Simulation summary

wurtzite AlN with charge-compensating vacancies on 4.17% of cation sites and 4.17% of N sites, stress-free, Al46N46 cell, uniform polarization reversal through the layered hexagonal structure by LDA (remark: not checked against measurements) => switching barrier 114.8 meV per formula unit, energy of the reversed state relative to the start, with the dopants left in place -0.1 meV per formula unit
polar orthorhombic (Pca21) HfO<sub>2</sub> with Ce on 6.25% of the cation sites, (111) film at +1% biaxial strain, one quasi-random Hf30Ce2O64 cell, lowest unconstrained path found for polarization reversal in 32 formula units by LDA (remark: not checked against measurements) => switching barrier 57.7 meV per formula unit
polar orthorhombic (Pca21) Hf<sub>0.5</sub>Zr<sub>0.5</sub>O<sub>2</sub> with Sc on 6.25% of the cation sites and compensating vacancies on 1.56% of the O sites, (001) film at +2% biaxial strain, one quasi-random Hf15Zr15Sc2O63 cell, uniform polarization reversal with oxygen crossing the cation planes, through Pbcm by r²SCAN+rVV10 (remark: not checked against measurements) => switching barrier 153.7 meV per formula unit, energy of the reversed state relative to the start, with the dopants left in place 2.9 meV per formula unit, spontaneous polarization (half the charge switched along c) 69.2 μC/cm²
orthorhombic Pca2₁ Hf<sub>0.5</sub>Zr<sub>0.5</sub>O<sub>2</sub>, stress-free, one quasi-random Hf16Zr16O64 cell, uniform polarization reversal with the polar and spacer layers swapping roles by HSE06 on r²SCAN+rVV10 geometries (remark: not checked against measurements; may be too low, as this method's own top may lie elsewhere; another path to the same state is lower) => switching barrier 50.0 meV per formula unit
wz-GaN with a cation-site Sc concentration of 4.17%, stress-free, one quasi-random Ga46Sc2N48 cell, uniform polarization reversal through the layered hexagonal structure by r²SCAN+rVV10 (remark: not checked against measurements) => switching barrier 450.7 meV per formula unit, energy of the reversed state relative to the start, with the dopants left in place 0.0 meV per formula unit
polar orthorhombic (Pca21) ZrO<sub>2</sub> with Sr on 3.12% of the cation sites and compensating vacancies on 1.56% of the O sites, (001) film at -3% biaxial strain, one quasi-random Zr31SrO63 cell, lowest unconstrained path found for polarization reversal in 32 formula units by PBEsol (remark: not checked against measurements; the path passes a structure below both polar states) => switching barrier 20.5 meV per formula unit
wurtzite GaN with Li on 12.5% of the cation sites and Nb on 12.5% of the cation sites, stress-free, one quasi-random Ga36Li6Nb6N48 cell, uniform polarization reversal through the layered hexagonal structure by r2SCAN (remark: not checked against measurements) => switching barrier 216.2 meV per formula unit, energy of the reversed state relative to the start, with the dopants left in place -11.9 meV per formula unit, spontaneous polarization (half the charge switched along c) 116.0 μC/cm²
polar Pca2₁ phase of ZrO<sub>2</sub> with 6.25 cat.% Ga and 6.25 cat.% Ta, stress-free, one quasi-random Zr28Ga2Ta2O64 cell, lowest unconstrained path found for polarization reversal in 32 formula units by HSE06 on r²SCAN+rVV10 geometries (remark: not checked against measurements) => switching barrier 12.4 meV per formula unit
wurtzite-structure AlN alloyed with B at 16.7% cation-site occupancy, B atoms filling entire columns along c, stress-free, Al40B8N48 cell, lowest unconstrained path found for polarization reversal in 48 formula units by PBEsol (remark: not checked against measurements) => switching barrier 87.5 meV per formula unit
polar orthorhombic (Pca21) Hf<sub>0.5</sub>Zr<sub>0.5</sub>O<sub>2</sub> with Ti on 6.25% of the cation sites, (111) film at +2% biaxial strain, one quasi-random Hf15Zr15Ti2O64 cell, lowest unconstrained path found for polarization reversal in 32 formula units by r2SCAN (remark: not checked against measurements) => switching barrier 32.8 meV per formula unit
polar orthorhombic (Pca21) Hf<sub>0.5</sub>Zr<sub>0.5</sub>O<sub>2</sub> with Ge on 6.25% of the cation sites, (111) film at -2% biaxial strain, one quasi-random Hf15Zr15Ge2O64 cell, uniform polarization reversal with oxygen crossing the cation planes, through Pbcm by LDA (remark: not checked against measurements) => switching barrier 123.7 meV per formula unit, energy of the reversed state relative to the start, with the dopants left in place -9.9 meV per formula unit, spontaneous polarization (half the charge switched along c) 72.7 μC/cm²
wz-Al<sub>0.83</sub>Sc<sub>0.17</sub>N with a cation-site Ga concentration of 8.33%, stress-free, one quasi-random Al36Sc8Ga4N48 cell, uniform polarization reversal through the layered hexagonal structure by r2SCAN (remark: not checked against measurements) => switching barrier 183.9 meV per formula unit, energy of the reversed state relative to the start, with the dopants left in place 1.6 meV per formula unit
polar orthorhombic (Pca21) ZrO<sub>2</sub> with Sr on 6.25% of the cation sites and compensating vacancies on 3.12% of the O sites, stress-free, one quasi-random Zr30Sr2O62 cell, uniform polarization reversal with oxygen crossing the cation planes, through Pbcm by PBEsol (remark: not checked against measurements) => switching barrier 120.2 meV per formula unit, energy of the reversed state relative to the start, with the dopants left in place 0.1 meV per formula unit, spontaneous polarization (half the charge switched along c) 62.5 μC/cm²
wz-Al<sub>0.67</sub>Sc<sub>0.33</sub>N with a cation-site B concentration of 16.7%, (0001) film at -2% biaxial strain, one quasi-random Al24Sc16B8N48 cell, uniform polarization reversal through the layered hexagonal structure by LDA (remark: not checked against measurements) => switching barrier 266.3 meV per formula unit, energy of the reversed state relative to the start, with the dopants left in place 33.1 meV per formula unit
polar orthorhombic (Pca21) HfO<sub>2</sub> with Sr on 6.25% of the cation sites and compensating vacancies on 3.12% of the O sites, stress-free, one quasi-random Hf30Sr2O62 cell, lowest unconstrained path found for polarization reversal in 32 formula units by LDA (remark: not checked against measurements) => switching barrier 23.1 meV per formula unit
wz-ZnO with a cation-site Cd concentration of 8.33%, stress-free, one quasi-random Zn44Cd4O48 cell, lowest unconstrained path found for polarization reversal in 48 formula units by r2SCAN (remark: not checked against measurements) => switching barrier 57.2 meV per formula unit